Simulation summary

r2SCAN+D4+SOC run on Zn2AsBr (space group R3m, No. 160) finished: E_f = -0.50 eV atom⁻¹
LAK run on MgGe2TeO6 (space group Fm-3m) finished: volume per atom = 12.1 Å^3/atom
GGA-PBEsol run on Zr4WC5 (space group R-3m, No. 166) finished: E_f = -0.75 eV atom⁻¹
HSE06@PBE run on Cd2SeTe (space group R3m, No. 160), +1% biaxial strain in the (0001) plane finished: theoretical minimum vertical band gap = 0.789 eV
GGA-PBEsol run on HfZr2TiN4 (space group P2/m), +1.2% biaxial strain in the (001) plane finished: DOS within ~0.2 eV of E_F = 0.378 states/eV per atom, strain energy per atom = 4.305 meV per atom, mean in-plane stress σ_∥ (positive = tensile) = 5.309 GPa
rev-vdW-DF2 run on ZnPb2O3 (space group P4/nmm, No. 129) finished: volumetric mass density = 7.718 g cm⁻³, average nearest-neighbor distance = 2.234 Å, unit cell dimension a = 4.018 Å, lattice constant c = 14.06 Å, average distance from the Pb site to its 4 nearest neighbors = 2.338 Å
GGA-PBEsol run on Ir2NiCuAl4 (space group Cmmm), -1.2% uniaxial strain along [010] finished: DOS within ~0.2 eV of E_F = 0.295 states/eV per atom, strain energy per atom = 0.780 meV per atom, stress along the uniaxial loading direction (positive for tension) = -1.585 GPa
MACE-MPA-0 (machine-learned potential) run on cubic BiAlO3 finished: volume per atom = 11.0 Å^3/atom
r²SCAN run on Ga4As3Bi (space group Pmm2, No. 25), +0.75% biaxial strain in the (001) plane finished: volume per atom = 25.0 Å^3/atom
DFT-LDA run on cubic PbTiO3 (remark: doubtful) finished: electron band mass = 0.61 m_0
PBE+D3(BJ) run on Janus SnSSe (space group P3m1, No. 156), -1.2% biaxial strain in the (0001) plane (remark: without LO-TO splitting) finished: highest optical phonon frequency at Γ = 314 cm⁻¹
PET-OMat-S+D3(BJ) (machine-learned potential) run on AgAl5S8 (space group F-43m, No. 216), at 12 GPa finished: volume per atom = 16.4 Å^3/atom